Computed values

tetragonal Mg2HgZn2Se5 (I-4m2) | PET-MAD-S 1.6 (machine-learned potential) | mean atomic volume: 25.5 Å³ per atom
rhombohedral HfSeHBr (R3m) | rVV10 | mean atomic volume: 19.3 Å³ per atom